First-principles data

r2SCAN+rVV10 run on Au1 Cr1 S2 in P-3m1, in the AuCrSe2 lattice finished: net magnetization = 0.8 Bohr magnetons per atom
r2SCAN run on Na1 O4 V2 in Fd-3m finished: net magnetization = 0.4 Bohr magnetons per atom
PBEsol run on Fe1 Mo1 Ni2 in Pmmm, +3% isotropic strain within the (001) plane finished: net magnetization = 0.0 Bohr magnetons per atom
rSCAN run on K2NaMoF6 in Fm-3m finished: net magnetization = 0.3 Bohr magnetons per atom
PBE+D3(BJ) run on S4 V1 W1 in P-6m2 finished: net magnetization = 0.1 Bohr magnetons per atom
RPBE run on B2 Co3 Pd1 in Fmm2, +3% strain along [001], no Poisson relaxation finished: net magnetization = 0.6 Bohr magnetons per atom
PBEsol run on B2 Co1 Fe1 in P21/m, +3% [001] uniaxial strain finished: net magnetization = 0.3 Bohr magnetons per atom
LDA+U run on orthorhombic lithium manganese(III) oxide finished: net magnetization = 0.0 Bohr magnetons per atom
r2SCAN+rVV10 run on ferrite (iron) finished: net magnetization = 2.6 Bohr magnetons per atom; vs experiment: saturation moment per atom = 2.216 μB (α, bcc)
vdW-DF-cx run on Co1 Na5 O2 S1 in P4/mmm, -1.5% isotropic strain within the (001) plane finished: net magnetization = 0.2 Bohr magnetons per atom
PBEsol run on spinel nickel chromite in Fd-3m, -1.5% [001] uniaxial strain finished: net magnetization = 0.6 Bohr magnetons per atom; vs experiment: unstrained NiCr2O4 (spinel, Fd-3m): saturation moment per atom = 0.0471 μB (4 K)
LDA run on manganese antimonide in P63/mmc finished: net magnetization = 1.4 Bohr magnetons per atom; vs experiment: saturation moment per atom = 1.75 μB (NiAs type, extrapolated to 0 K)
PBEsol run on manganese(II) sulfide in Fm-3m (remark: not the ground state) finished: net magnetization = 2.1 Bohr magnetons per atom
LAK run on Nb1 O4 Ti1 in I-4m2 finished: net magnetization = 0.1 Bohr magnetons per atom
PBE run on Co5 Ge2 Si3 in P4/mmm finished: net magnetization = 0.3 Bohr magnetons per atom
PBE run on Mn1 Ni1 Y1 in Pnma finished: net magnetization = 1.2 Bohr magnetons per atom